DFT results

formula & case & theory & remark & reaction energy with each species adsorbed separately [eV] \\
\hline
the reaction RuO(CH3)F3* → RuOF3* + CH3* on Ru(0001) & - & optB88-vdW//rev-vdW-DF2 & this method puts whole depositions too far uphill & -0.46 \\
MoCl$_5$* dissociation to MoCl$_4$* + Cl* on O/Mo(110) with 10.7 O atoms/nm² & slab area 1.12 × 10⁻¹⁴ cm² per cell & optB88-vdW//rev-vdW-DF2 & this method puts whole depositions too far uphill; the layer rearranges into a higher form than its reference, and a lower one may exist; it may split as it lands; a ligand has nearly left the adsorbed molecule; the layer has a lower arrangement that the search missed & -1.50 \\